MACE-MPA-0 (machine-learned potential) run on Y5Pb2O12 (C2/m) (remark: without LO-TO splitting) finished: maximum zone-center phonon frequency (no LO-TO splitting) = 612 cm^-1
SevenNet-l3i5 (machine-learned potential) run on Mg3ZnSi2O8 (R-3m) (remark: without LO-TO splitting) finished: maximum zone-center phonon frequency (no LO-TO splitting) = 793 cm^-1